Simulation summary

According to r²SCAN+rVV10, EuRe2O8 [P-3m1] has a magnetic moment of 0.64 Bohr magnetons per atom. At the r2SCAN level, Ba3SrCuO5 [Imm2, No. 44] shows a heat of formation of -2.43 eV/atom. At the r2SCAN level, BiNBr3 [F222, No. 22] shows a D_calc of 3.71 g/cm^3, a ΔE vs. competing phases of 11 meV atom⁻¹ and a crystal binding energy relative to isolated atoms of 2.88 eV/atom. According to r2SCAN, Mo4NiB3 [I4/mcm, No. 140] has a heat of formation of -0.39 eV/atom. At the r2SCAN level, TiPdGe [P2_1/m, No. 11] shows a shear modulus of 74.8 GPa and an E of 195 GPa. At the r2SCAN level, Li2FeI4 [P-42m, No. 111] shows a D_calc of 3.84 g/cm^3 and a crystal binding energy relative to isolated atoms of 2.76 eV/atom. At the r²SCAN+rVV10 level, MgNiSb [I4/mmm, No. 139] shows a magnetic moment of 0.00 Bohr magnetons per atom. At the r2SCAN level, Na3LiO2 [P4_2/mnm, No. 136] shows a computed E_g^dir of 2.33 eV. According to PBE, La2TmMg [P4/mmm, No. 123] has a heat of formation of -0.01 eV/atom. At the PBE0 level, CsAsF6 [R-3] shows a computed E_g^dir of 9.10 eV, a D_calc of 3.60 g/cm^3 and a ΔE vs. competing phases of -282 meV atom⁻¹. At the r²SCAN+rVV10 level, K5ScS4 [I-4, No. 82] shows a D_calc of 1.85 g/cm^3, a ΔE vs. competing phases of 77 meV atom⁻¹ and a crystal binding energy relative to isolated atoms of 3.62 eV/atom. According to r2SCAN, BeBCN3 [Cmc2_1, No. 36] has an atomic volume of 8.0 Å^3/atom. According to r²SCAN+rVV10, Ba3Mn9Sb2As6 [I4mm, No. 107] has a computed electronic band gap of 0.00 eV. At the a study of an altermagnet's splitting in HSE06 (with r²SCAN+rVV10's k-mesh correction) level, TlBiCu2O4 [Imm2, No. 44] (remark: from a coarse k-mesh) shows a HSE06-calculated average altermagnetic (AM) splitting of opposite-spin bands of 0.024 eV. According to r2SCAN, FeCrS3 [C2/m, No. 12] has an atomic volume of 18.5 Å^3/atom. According to r2SCAN, LiOsWO6 [P321, No. 150] has a max. atomic moment of 1.06 Bohr magnetons, a spontaneous magnetization of 0.00 T and an energy of the lowest non-ferromagnetic order relative to the ferromagnetic state of -203.7 meV per magnetic atom.